Compound	Space group	Theory	Elastic Debye temperature [K]
Al5As4Sb	I-4m2, #119	DFT (PBEsol)	354.3
CaCu2Sn2	C2/m, #12	DFT-LDA	266.5